Calculated properties

Calculations on SrHgCd₂F₈ in Pmmm with DFT (r2SCAN) yield a hole mass (along b) of 2.0 m_e, a hole mass (along a) of 6.8 m_e and a hole mass (along c) of 27 m_e.
Calculations on Ta₂Ni₂Zn in P4/mbm with DFT (r2SCAN) yield a bulk modulus of 209 GPa.
Calculations on KHg₂AlBr₄ in P1 with hybrid DFT (HSE06) yield a calculated least direct gap of 2.40 eV, a calculated band gap with spin-orbit coupling of 2.24 eV and a calculated least direct gap with spin-orbit coupling of 2.26 eV.
Calculations on Sc₂Ga₃Sn₃ in Pmmm with DFT (r2SCAN) yield an electrons per atom (filled shells, Sc 3d) of 2.0, a band centre from the Fermi level (filled shells, Sc 3d) of -2.16 eV, an electrons per atom (filled shells, Ga 4s) of 1.3, a band centre from the Fermi level (filled shells, Ga 4s) of -5.72 eV, an electrons per atom (filled shells, Ga 4p) of 2.0 and a band centre from the Fermi level (filled shells, Ga 4p) of -3.71 eV.
With r²SCAN+U, we obtain for Ba₂Cu₂FeF₁₂ in P-1 a largest spin moment within a sphere of 4.03 μB.
Calculations on Cs₂CuFeBr₆ in I4/mmm with hybrid DFT (HSE06) yield a calculated band gap of 1.32 eV.
With r²SCAN shifted to the HSE06 gap, we obtain for Mg₂OS in Pmmn an onset of direct absorption at 1 per μm of 4.73 eV, a calculated onset above band gap of 0.38 eV, an onset of direct absorption at 10 per μm of 5.84 eV, a direct absorption at 589 nm of 0.00 per μm and an efficiency of an ideal solar cell 0.5 μm thick by direct absorption of 0.0 %.
Calculations on LaScIr₂Al in I-4m2 with DFT (r2SCAN) yield a nearest neighbours (Ir–Al) of 2.63 Å, a nearest neighbours (Sc–Ir) of 2.63 Å and a nearest neighbours (La–Ir) of 3.23 Å.
With DFT (r2SCAN), we obtain for AlB2-type BaGa₂ an elastic constant (C11) of 86.8 GPa, an elastic constant (C12) of 29.8 GPa, an elastic constant (C13) of 15.9 GPa, an elastic constant (C33) of 75.7 GPa and an elastic constant (C44) of 26.2 GPa.
Calculations on TiCoRuGa in F-43m with DFT (r2SCAN) yield a colour CIELAB (L*) of 76, a colour CIELAB (a*) of 4, a colour CIELAB (b*) of -5 and a colour CIELAB (C*) of 6.
With r²SCAN shifted to the HSE06 gap, we obtain for Gd₃Lu₅O₁₂ in P1 a refractive index at long wavelengths of 1.94, an electronic permittivity of 3.77, a refractive index at 589 nm of 1.97, a birefringence at long wavelengths of 0.002, a birefringence at 589 nm of 0.002 and a Abbe number of 45.
With r²SCAN+rVV10, we obtain for Rb3FeS3 in P21/c a hole mass (at 18° from c) of 14 m_e, a hole mass (along b) of 20 m_e and a hole mass (at 18° from the normal to the bc plane) of 20 m_e.
Calculations on BaZnAl₃ in I4mm with DFT (r2SCAN) yield an interband ε2 (0.5 eV) of 47, an interband ε2 (0.75 eV) of 33, an interband ε2 (1 eV) of 22, an interband ε2 (1.25 eV) of 18, an interband ε2 (1.5 eV) of 19 and an interband ε2 (2 eV) of 27.
With r²SCAN+rVV10, we obtain for C₁₇H₁₆O₃ in P2₁ a nearest neighbours (C–H) of 1.08 Å, a nearest neighbours (C–O) of 1.24 Å and a nearest neighbours (C–C) of 1.35 Å.
With DFT (r2SCAN), we obtain for SrPd₄Zn₂Al in R-3m an electrons per atom (filled shells, Pd 4d) of 9.5, a band centre from the Fermi level (filled shells, Pd 4d) of -3.33 eV, an electrons per atom (filled shells, Zn 3d) of 10, a band centre from the Fermi level (filled shells, Zn 3d) of -7.36 eV, an electrons per atom (filled shells, Al 3p) of 2.3 and a band centre from the Fermi level (filled shells, Al 3p) of -4.14 eV.
With r²SCAN+U shifted to the HSE06 gap, we obtain for weberite-type Ba₂U₂O₇ an onset of direct absorption at 1 per μm of 4.91 eV, a calculated onset above band gap of 1.40 eV, an onset of direct absorption at 10 per μm of 5.45 eV, a direct absorption at 589 nm of 0.00 per μm and an efficiency of an ideal solar cell 0.5 μm thick by direct absorption of 0.1 %.
Calculations on SrGeSe2 in Pmc21 with r²SCAN+rVV10 yield a hole mass (along a) of 0.34 m_e, a hole mass (along c) of 0.84 m_e and a hole mass (along b) of 0.88 m_e.
With hybrid DFT (HSE06), we obtain for Ag₂BiTeO₆ in R-3 a calculated band gap of 0.00 eV.
With r²SCAN+rVV10, we obtain for Rb₂GeI₂Cl₂ in I4/mmm a mean Bader charge (Rb) of 0.85 e, a mean Bader charge (Ge) of 1.03 e, a mean Bader charge (I) of -0.66 e and a mean Bader charge (Cl) of -0.70 e.
With DFT (r2SCAN), we obtain for BaAg₃F₁₂ in R-3c (remark: elastically unstable) an elastic constant (C11) of 39.6 GPa, an elastic constant (C12) of 26.6 GPa, an elastic constant (C13) of 7.5 GPa, an elastic constant (C33) of 41.7 GPa, an elastic constant (C44) of 0.1 GPa and an elastic constant (C14) of 5.1 GPa.
With DFT (r2SCAN), we obtain for NbPdAl₂ in P4/mmm a plasma frequency of 4.44 eV, a rms Fermi velocity of 5.75 ×10⁵ m/s, a resistivity times mean free path of 15.2 ×10⁻¹⁶ Ω m², a lowest plasma frequency of 4.25 eV, a highest plasma frequency of 4.53 eV and a resistivity times mean free path along best axis of 15.0 ×10⁻¹⁶ Ω m².
Calculations on Rb₄InBr₅ in I4 with r²SCAN+rVV10 yield an energy of formation of -1.72 eV/atom.
With DFT (r2SCAN), we obtain for luzonite-type In₀.₂₅Ga₀.₇₅N a field gradient Vzz (In) of 0.00 ×10²¹ V/m², a field gradient Vzz (Ga) of -3.10 ×10²¹ V/m², a field gradient's asymmetry (Ga) of 0.00, a quadrupole coupling size (Ga) of 12.8 MHz, a highest NQR line (Ga) of 6.42 MHz and a field gradient Vzz (N) of -1.27 ×10²¹ V/m².
With DFT (r2SCAN), we obtain for Li₂CeTeO₆ in R-3 a field gradient Vzz (Li) of 0.167 ×10²¹ V/m², a field gradient's asymmetry (Li) of 0.00, a quadrupole coupling size (Li) of 0.161 MHz, a highest NQR line (Li) of 0.081 MHz, a field gradient Vzz (Ce) of -21.7 ×10²¹ V/m² and a field gradient's asymmetry (Ce) of 0.00.
With DFT (r2SCAN), we obtain for Mn₃Ni₄Al in I4/mmm an energy of formation of -0.38 eV/atom.
With r²SCAN+rVV10, we obtain for LiH₄IO₆·H₂O in P-1 an elastic constant (C24) of 6.9 GPa, an elastic constant (C25) of -5.9 GPa, an elastic constant (C26) of 3.0 GPa, an elastic constant (C34) of 7.6 GPa, an elastic constant (C35) of -8.0 GPa and an elastic constant (C36) of 5.9 GPa.
With hybrid DFT (HSE06), we obtain for K₃Nd₂ErO₆ in C2/m (remark: 4f levels left out) a calculated band gap of 5.24 eV.
Calculations on ScPd₆Si₄ in P-6m2 with DFT (r2SCAN) yield a bulk modulus of 176 GPa.
With DFT (r2SCAN), we obtain for ordered ScHf₀.₂₅Zr₀.₇₅ in C2/m a site moments (Hf) of 0.10 μB.
With DFT (r2SCAN), we obtain for BaNi₈P₄ in I4/m a nearest neighbours (Ni–P) of 2.15 Å and a nearest neighbours (Ba–P) of 3.32 Å.
With r²SCAN+rVV10 shifted to the HSE06 gap, we obtain for TlInF₂ in P4mm a refractive index at 589 nm (across c) of 3.13 and a refractive index at 589 nm (along c) of 2.45.
Calculations on C₁₈H₁₇N₃O₂ in P-1 with r²SCAN+rVV10 shifted to the HSE06 gap yield a refractive index at 589 nm (at 16° from c) of 1.73, a refractive index at 589 nm (nearly perpendicular to the bc plane) of 1.80 and a refractive index at 589 nm (at 30° from b) of 2.08.